aurous iodide (space group Cmme) | r²SCAN+rVV10 | electron effective mass m*: 0.45 m_0
BaCl6Mn (space group C2/c) | r²SCAN+U+rVV10 shifted to the HSE06 gap | calculated onset–gap separation (E_onset − E_gap): 0.08 eV | lowest photon energy with direct absorption coefficient α_dir ≥ 10 μm⁻¹: 2.28 eV | α at 589 nm (direct transitions only): 5.4 per μm | ideal solar cell efficiency for a 0.5 μm thick absorber with direct absorption only: 22.2 %
Cl6Ti2V (space group C2/m) | HSE06 hybrid DFT | maximum magnitude of the atomic-sphere moment μ(V): 2.49 μ_B | maximum magnitude of the atomic-sphere moment μ(Ti): 1.53 μ_B
N6Zr5 (space group C2/m) | r2SCAN meta-GGA | unscreened free-carrier plasma energy ħω_p: 4.51 eV | minimum unscreened ħω_p over polarizations: 4.11 eV | first (lowest) plasmon energy: 1.95 eV | width Δ(ħω) of the transparency band above the plasmon: 0.33 eV | solar absorptivity of the opaque material: 54 % | visible light transmission (VLT) through a 10 nm film: 79 %
Ge5Mg9 (space group R-3) | r²SCAN + SOC | r2SCAN E_g w/ SOC: 0.31 eV
AlCuNiPt (space group F-43m) | r2SCAN meta-GGA | volume-normalised absorption cross-section of a small spherical particle in water over 400–700 nm: 22 μm²/μm³ | volume-normalised absorption cross-section of a small spherical particle in water over 700–1350 nm: 6.0 μm²/μm³
MgPtSr (space group Pnma) | r2SCAN meta-GGA | E_f: -0.79 eV per atom
CuGa3Rh4 (space group R-3m) | r2SCAN meta-GGA | interband imaginary permittivity ε″ at 3 eV: 13 | interband imaginary permittivity ε″ at 5 eV: 5.1
caesium tetrachloroaurate (space group C2/c) | r²SCAN+rVV10 | shear modulus μ: 3.6 GPa | E: 9.8 GPa | Poisson's ratio: 0.38 | density: 4.34 g/cm³ | bulk modulus (K): 12.8 GPa | universal anisotropy factor A_U: 9.4; vs lab value: density = 4.118 g/cm³ (monoclinic)
Cs2RbCa2F7 (space group I4/mmm) | r2SCAN meta-GGA | electron effective mass m*: 0.52 m_0
Br4FeTl (space group Pnna) | r²SCAN+U+rVV10 | total magnetic moment per atom: 0.00 μB per atom
Cs3IO5 (space group Cmcm) | r2SCAN meta-GGA | ΔE(VB1–VB2): 0.00 eV
Ge4PdRh3Y2 (space group P-4m2) | r2SCAN meta-GGA | calculated bandgap: 0.00 eV
NaMgPO4 (space group Pnma) | HSE06 hybrid DFT | calculated direct gap E_g^dir: 6.91 eV | calculated E_gap with SO coupling: 6.91 eV
Pd7Sb2Y (space group I4/mmm) | r2SCAN meta-GGA | EFG V_zz (Y): -0.25 ×10²¹ V/m² | Y-site field-gradient asymmetry parameter: 0.00 | EFG V_zz (Sb): -4.34 ×10²¹ V/m² | Sb-site field-gradient asymmetry parameter: 0.00 | magnitude of e²qQ/h at the Sb site: 57.0 MHz | highest-frequency Sb NQR line: 17.1 MHz
Al3Ca2Ge2MgPt (space group Amm2) | r2SCAN meta-GGA | real dielectric function ε_1(633 nm): 7.8 | imaginary relative permittivity (2nk) at 633 nm: 27
BaCo2O7Sn2 (space group C2/m) | r²SCAN+U | total magnetic moment per atom: 0.00 μB per atom
calcium monocarboaluminate (Ca4Al2(CO3)(OH)12·5H2O) | r²SCAN+rVV10 | number of electrons in occupied 2p states per O atom: 5.1 | band center ε_2p − E_VBM of occupied O states: -2.73 eV
GdBrF2 (space group R-3m) | r²SCAN+rVV10 | number of electrons in occupied 5d states per Gd atom: 1.1 | band center ε_5d − E_VBM of occupied Gd states: -3.70 eV | number of electrons in occupied 4f states per Gd atom: 7.1 | band center ε_4f − E_VBM of occupied Gd states: -3.44 eV | number of electrons in occupied 4p states per Br atom: 5.4 | band center ε_4p − E_VBM of occupied Br states: -0.89 eV
Ag3MgSe6Y2 (space group C2/m) | r2SCAN meta-GGA | atomic volume: 23.7 Å³/atom
Br6KLaMg (space group P-31c) | r²SCAN+rVV10 | EFG V_zz (K): -0.038 ×10²¹ V/m² | K-site field-gradient asymmetry parameter: 0.00 | magnitude of e²qQ/h at the K site: 0.055 MHz | highest-frequency K NQR line: 0.028 MHz | EFG V_zz (La): 3.89 ×10²¹ V/m² | La-site field-gradient asymmetry parameter: 0.00
B2GeRh5 (space group Immm) | r2SCAN meta-GGA | reflectance at 450 nm: 55 % | reflectance at 550 nm: 60 % | reflectance at 633 nm: 62 % | reflectance at 650 nm: 63 %
AgCsH2I4 (space group I222) | r²SCAN shifted to the HSE06 gap + SOC | index of refraction for a-polarized light (589 nm): 2.23 | b-axis refractive index at 589 nm: 2.10 | refractive index along the c axis at 589 nm: 1.88
La6WO12 (space group R-3) | r²SCAN shifted to the HSE06 gap | lowest photon energy with direct absorption coefficient α_dir ≥ 1 μm⁻¹: 4.65 eV | calculated onset–gap separation (E_onset − E_gap): 0.06 eV | lowest photon energy with direct absorption coefficient α_dir ≥ 10 μm⁻¹: 4.94 eV | α at 589 nm (direct transitions only): 0.00 per μm | ideal solar cell efficiency for a 0.5 μm thick absorber with direct absorption only: 0.0 %